Computed values

Within HSE, Nb$_{2}$ZnAl$_{3}$ (space group No. 166) is found to have a density of states within about 0.2 eV of the Fermi level of 0.233 states/eV per atom, a shear modulus (Hill average) of 115.0 GPa, a Young's modulus (Hill average) of 276.0 GPa, an elastic constant C11 of 300.6 GPa, an elastic constant C12 of 76.99 GPa and an elastic constant C13 of 74.77 GPa.

Within r²SCAN, HfZrZnCuSn$_{4}$ (space group No. 25) is found to have a density of states within about 0.2 eV of the Fermi level of 0.203 states/eV per atom.

AuAg (space group R-3m) was studied in SCAN+rVV10, where its density of states within about 0.2 eV of the Fermi level equals 0.262 states/eV per atom, its mean Fermi velocity equals 13.90 10⁵ m/s and its energy relative to the P21/m structure equals 15.06 meV/atom.

CrRuFeAl (space group No. 216) was studied in PBEsol+SOC, where its density of states within about 0.2 eV of the Fermi level equals 0.854 states/eV per atom, its largest spin moment on one atom equals 1.086 μB and its largest orbital moment on one atom, in size equals 0.014 μB.

FeRuIr$_{4}$ (space group No. 10) was studied in GGA-PBEsol, where its density of states within about 0.2 eV of the Fermi level equals 0.996 states/eV per atom, its spin polarisation near the Fermi level equals 4.97 % and its largest spin moment on one atom equals 2.157 μB.

Within GGA-PBEsol, MgGa$_{3}$ (space group No. 221) is found to have a density of states within about 0.2 eV of the Fermi level of 0.352 states/eV per atom.

Within GGA-PBEsol, NiCu$_{6}$In (space group No. 187) is found to have a density of states within about 0.2 eV of the Fermi level of 0.417 states/eV per atom.

Within WC, inverse perovskite Sc$_{3}$InN is found to have a density of states within about 0.2 eV of the Fermi level of 0.466 states/eV per atom.

Within GGA-PBEsol, Ni2Ge (space group P63/mmc) is found to have a density of states within about 0.2 eV of the Fermi level of 0.604 states/eV per atom.

Within HSE, Ni3P2 (space group P-4m2) (+3% uniaxial strain along [100], other dimensions held) is found to have a density of states within about 0.2 eV of the Fermi level of 0.434 states/eV per atom, an energy relative to the unstrained cell of 6.386 meV/atom and a uniaxial stress, positive in tension of 5.667 GPa.

Cu$_{7}$AuIn (space group No. 44) was studied in BLYP, where its density of states within about 0.2 eV of the Fermi level equals 0.287 states/eV per atom.

Within HSE03, Ni$_{2}$AgCu$_{5}$ (space group No. 12) is found to have a density of states within about 0.2 eV of the Fermi level of 0.261 states/eV per atom, a spin polarisation near the Fermi level of -18.21 % and a largest spin moment on one atom of 0.877 μB.